Q: What does DFT-PBE give for Ti$_3$TaSi$_4$ (space group Pmmm)?
A: The mean density of states in a window of roughly ±0.2 eV centred on E$_F$ is 0.569 states/eV per atom.

Q: What does DFT-PBEsol give for Zr2PtNi (space group Amm2) (+1.5% biaxial strain in the (001) plane, other dimensions held)?
A: The mean density of states in a window of roughly ±0.2 eV centred on E$_F$ is 0.656 states/eV per atom, the average Fermi velocity is 3.326 10⁵ m/s, the strain energy per atom is 8.730 meV atom⁻¹ and the average in-plane normal stress (+ tensile, − compressive) is 5.149 GPa.

Q: What does DFT (r2SCAN) give for PdO$_2$ (space group P4$_2$/mnm) (at 8 GPa)?
A: The mean density of states in a window of roughly ±0.2 eV centred on E$_F$ is 0.646 states/eV per atom.

Task: estimate the vdW-DF-C09 result for Pt2Se3Te (space group P3m1).
Answer: mean density of states in a window of roughly ±0.2 eV centred on E$_F$ 0.564 states/eV per atom

Task: estimate the DFT (LDA) result for NbTaTiC$_3$ (space group I4mm).
Answer: mean density of states in a window of roughly ±0.2 eV centred on E$_F$ 0.320 states/eV per atom

Q: What does LAK give for SbAl3N4 (space group P-43m)?
A: The mean density of states in a window of roughly ±0.2 eV centred on E$_F$ is 0.255 states/eV per atom.

Q: What does DFT-PBEsol give for MnP-type NiSi (-1% biaxial strain in the (001) plane)?
A: The mean density of states in a window of roughly ±0.2 eV centred on E$_F$ is 0.251 states/eV per atom, the strain energy per atom is 2.621 meV atom⁻¹ and the average in-plane normal stress (+ tensile, − compressive) is -3.490 GPa.

Task: estimate the vdW-DF-cx result for Zr2Ti2NbN5 (space group Immm) (+3% biaxial strain in the (100) plane, other dimensions held).
Answer: mean density of states in a window of roughly ±0.2 eV centred on E$_F$ 0.414 states/eV per atom, strain energy per atom 37.46 meV atom⁻¹ and average in-plane normal stress (+ tensile, − compressive) 17.38 GPa